| crystal | symmetry | case | method | remark | result |
|---|---|---|---|---|---|
| amorphous In-Ga-Zn oxide (In:Ga:Zn = 2:1:2) | - | O atom (bonded to 1 In, 1 Ga and 2 Zn; 3.92 Å from the defect) at interstitial H (charge -1; as a hydroxyl; nearest metals Zn at 2.6 Å, In at 2.7 Å, In at 2.7 Å, Zn at 2.9 Å and In at 2.9 Å) | r2SCAN | not checked against measurements; a learned potential made the glass; it may ionize in a larger cell; metals trap two of the electrons, and in HSE06 such forms are almost never as stable as charge +1; without the cell's charged background, about 0.2 eV higher per unit of positive charge; with the core hole its sign may differ | initial-state O 1s binding energy relative to the average for oxygen in the defect-free film 0.14 eV; O 1s BE shift (initial state only, same atom, defective minus pristine) -0.06 eV |
| gas-phase reaction MoCl6 + NH3 → MoCl5(NH2) + HCl | - | - | transition-state theory on ωB97M(2)//PBE0-D3(BJ) | not checked against measurements; the barrier from the reactants' complex may be much higher | log10(k_obs/s⁻¹) under pseudo-first-order conditions, 100 Pa co-reactant, 200 °C -2.9; log10(k_obs/s⁻¹) under pseudo-first-order conditions, 100 Pa co-reactant, 300 °C -1.8; log10(k_obs/s⁻¹) under pseudo-first-order conditions, 100 Pa co-reactant, 400 °C -1.0 |
| tetragonal (P42/nmc) phase of HfO₂ doped with Y on 6.25% of cation sites, with 1.56% of the O sites vacant for charge compensation | - | clamped to the polar phase's (001) plane at 0% biaxial strain, in its own lowest orientation, one quasi-random Hf30Y2O63 cell | r2SCAN+rVV10 | the tetragonal cell is distorted, and is tetragonal only on average | effective number of nearest neighbors of Y 7.2; average first-shell bond length of Y 2.308 angstrom; effective number of nearest neighbors of Hf 6.5; average first-shell bond length of Hf 2.127 angstrom; effective number of nearest neighbors of O 3.3; average first-shell bond length of O 2.136 angstrom |
| freestanding (001)-oriented ZrO₂ thin film 6 cation layers thick, cut from the ferroelectric orthorhombic Pca2_1 phase | - | polar axis c, at -1.5% biaxial strain, bare, faces named by its polarization as cut | one-shot HSE06 on r2SCAN+rVV10 orbitals and geometries | not checked against measurements; the film left that phase as it relaxed, and what it became depends on the search | (E_slab − N·E_bulk)/(2A), with E_bulk at the same strain as the slab 1.408 J/m²; ΔE vs. unstrained bulk m-phase (P21/c) 460.0 meV per cation |
| gas-phase dissociation Hguan⁺ → guan + H⁺ | - | parent molecule: N,N'-diisopropyl-N'',N''-dimethylguanidine, guan: the neutral radical of the N,N'-diisopropyl-2-dimethylamidoguanidinato ligand | ωB97M-V//ωB97X-D3(BJ) | not checked against measurements | dissociation energy at 0 K 10.44 eV |
| one platinum atom incorporated on the silicon sublattice in the outermost plane of the silicon-terminated (011) face of PtSi | - | axes b < a < c | r2SCAN+rVV10 on rescaled rev-vdW-DF2 geometries | the same calculation in rev-vdW-DF2 missed its lab check on pure metals | E_f(Pt_Si) with respect to solid Pt and Si 1.31 eV; impurity segregation energy, E(this site) − E(same site type 5.1 Å deep) 0.13 eV |
| Cr3Si-type triniobium aluminide | - | - | r2SCAN + spin-orbit coupling | not checked against measurements; the phonons aren't converged; the lattice has imaginary phonons at 295 K in one or more functionals | resistivity–mean free path product, constant-λ approximation 8.06 ×10⁻¹⁶ Ω m² |
| O vacancy in amorphous In–Zn–O with a cation ratio In:Zn of 2:1 | - | mean over sites | DD-PBE0 + transition-state theory with r2SCAN prefactors | a learned potential made the glass; not checked against measurements | log₁₀ Γv (Γv in s⁻¹), minimum-barrier vacancy hop, charge +2, T = 100 °C 4.5; log₁₀ Γv (Γv in s⁻¹), minimum-barrier vacancy hop, charge +2, T = 250 °C 7.0; log₁₀ Γv (Γv in s⁻¹), minimum-barrier vacancy hop, charge +2, T = 400 °C 8.2 |
| gaseous MoH5 | - | name: molybdenum pentahydride | CCSD(T)//ωB97X-D3(BJ) | not checked against measurements | vertical ionization potential 8.97 eV; adiabatic ionization energy (rearranged cation) 7.52 eV; vertical first electron affinity 0.90 eV; adiabatic electron affinity 1.56 eV; anion VDE 2.55 eV |
| aqueous conversion of [In(C3H2O4)2(H2O)2]⁻ (octahedral, singlet, ligand bound by 4 carboxyl O) to [In(C3H2O4)(C3H3O4)(OH)(H2O)2]⁻ (octahedral, singlet, ligand bound by 3 carboxyl O, protonated at carboxyl O) | - | balanced by liquid water; ligand, in any protonation state: malonate | LC-ωPBE-D3(BJ)/SMD//B3LYP-D4 with no outer waters | not checked against measurements; a structure keeps a stray imaginary mode | change in standard Gibbs free energy at 25 °C 33.3 kJ mol⁻¹ |
| gaseous Rh(OH)⁺ | - | quartet, cation of: hydroxorhodium | ωB97X-D3(BJ) | a ground state's spin is unsure | net atomic charge of rhodium in the Hirshfeld scheme 0.98 e; total Hirshfeld charge on the hydroxido ligand 0.02 e; Hirshfeld spin on Rh 2.42; Hirshfeld spin on the coordinated OH group 0.58 |
| gas-phase reaction W(NMe2)6 → WH(NMe2)5 + MeN=CH2 | - | - | transition-state theory on ωB97M(2)//PBE0-D3(BJ) | not checked against measurements | decadic logarithm of k∞ in s⁻¹ at a temperature of 200 °C -15.3; decadic logarithm of k∞ in s⁻¹ at a temperature of 300 °C -10.1; decadic logarithm of k∞ in s⁻¹ at a temperature of 400 °C -6.5 |
| amorphous gallium-zinc oxide (1:5 Ga:Zn) | - | Zn atom (neighbours O at 1.94, 1.97, 1.99 and 2.16 Å; H at 1.77 Å; nearest metal Zn at 2.69 Å; 1.77 Å from the defect) at interstitial H (charge 0; as H on metal; nearest metals Zn at 1.8 Å, Zn at 1.8 Å, Zn at 2.6 Å, Zn at 2.7 Å and Zn at 3.1 Å) | LAK on r2SCAN geometries | a learned potential made the glass; the structure isn't a minimum in HSE06; this form is never the stable one in HSE06 | s-like net spin within the atom's PAW radius -0.012 electrons; p spin population ρp inside the atom's PAW sphere -0.004 electrons; d contribution to the atomic spin moment inside the PAW sphere 0.077 electrons |
| vacancy–substitutional complex V_S–Fe_W in a freestanding 2H-WS₂ sheet | - | - | r2SCAN+rVV10 | such values missed their lab check | (2-/-) charge transition level above the VBM 2.44 eV; (2-/-) charge transition level below the CBM -0.46 eV; defect level ε(-1/-2) with respect to the vacuum level -3.51 eV |
| CH3CH2CH2CH3 adsorbed on Ir(111) | - | - | rev-vdW-DF2 | this method missed its lab check on binding energies | Gibbs adsorption energy within the harmonic approximation at 200 °C and 10 Pa 0.59 eV; Gibbs adsorption energy within the harmonic approximation at 300 °C and 10 Pa 0.82 eV; Gibbs adsorption energy within the harmonic approximation at 400 °C and 10 Pa 1.05 eV |
| amorphous TiO₂ surface with 4.1 OH groups per nm² after Ru(tmm)(CO)₃ reacts with O-H* to form O-Ru(CO)₃(tmm·H)* | - | reaction Ru(CO)3(tmm·H)* + H2 → RuH(CO)3* + tmm·H2, 1.46 nm² cell, gas at 10 Pa | transition-state theory on r2SCAN+rVV10 | not checked against measurements; one patch of a glass that a learned potential made; with estimated vibrations | log10 of the site-normalized net reaction rate in s⁻¹ at 150 °C, with competing channels neglected -11.6; log10 of the site-normalized net reaction rate in s⁻¹ at 250 °C, with competing channels neglected -8.8; log10 of the site-normalized net reaction rate in s⁻¹ at 350 °C, with competing channels neglected -6.9; log10 of the site-normalized net reaction rate in s⁻¹ at 450 °C, with competing channels neglected -5.5 |
| fluorine substituting for oxygen in amorphous indium gallium zinc oxide (In:Ga:Zn = 1:1:2) | - | at an O site originally bonded to Zn at 1.97 Å, In at 2.12 Å, In at 2.17 Å, In at 2.30 Å, Fermi level at the conduction band minimum, against ½F2 and ½O2 | HSE06 (relaxed in HSE06) | a learned potential made the glass; not checked against measurements; one site in one model | formation energy in charge state +1 -0.47 eV |
| gas-phase oxidative addition Ir(C2H4)Cp + CH3OH → IrH(C2H4)(CH3O)Cp | - | - | ωB97M-V//ωB97X-D3(BJ) | - | Eckart transmission coefficient for the highest-energy transition state at 100 °C 1; Eckart transmission coefficient for the highest-energy transition state at 200 °C 1; Eckart transmission coefficient for the highest-energy transition state at 300 °C 1; Eckart transmission coefficient for the highest-energy transition state at 400 °C 1 |
| monoclinic ZrO₂ (P21/c) with uncompensated O vacancies on 4.69% of O sites | - | stress-free, Zr32O61 cell | PBEsol | not checked against measurements | computed band gap (counting any defect levels) 0.55 eV |
| adsorbed CH₃C(CH₂)(CH₃)NH₂ on N/Ti-terminated TiN(100) | - | - | r2SCAN+rVV10//rev-vdW-DF2 | the same calculation in rev-vdW-DF2 missed its lab check | formation energy referenced to gas-phase CH₄, NH₃ and H₂ 2.29 eV |
| Σ35 (513)[11-2] symmetric tilt grain boundary in CsCl-type RuAl | - | - | PBEsol + Landauer transport | the same calculation in r2SCAN missed its lab check on pure metals' clean boundaries | area-specific resistance 1.12 fΩ m²; average reflection probability R 60.4 %; Landauer conductance per unit area 0.5371 ×10¹⁵ S/m² |
| LaCl₃(s) | P63/m | etch reaction LaCl3(s) + 2 CO(g) → LaCl3(CO)2(g) | ωB97M-V//r2SCAN+rVV10 | only r2SCAN+rVV10 has a lab check's verdict | energy change of the overall reaction per etched atom 2.90 eV |
| vapor-phase oxidative addition (OA) step RhCl(CO)₂ + HI → RhHClI(CO)₂ | - | - | PW6B95-D3(BJ)//ωB97X-D3(BJ) | the same calculation in ωB97M-V missed its lab check on activation energies | activation enthalpy at 298 K relative to the separated reactants on the singlet surface -53.7 kJ mol⁻¹ |
| amorphous InGaZnO₄ with a surface OH concentration of 6.9 × 10¹⁴ cm⁻² | - | etch step *In + *OH + HF(g) + H2O(g) → *In-F + H2O(g) + H2O(g) (HF turning OH into H2O, with H2O as the proton's relay, with its F going to In), 1.16 nm² cell | r2SCAN+rVV10 | one patch of a glass that a learned potential made; the surface is metastable, as it has a lower form | r(In–F) for the newly formed bond, product 2.02 angstrom |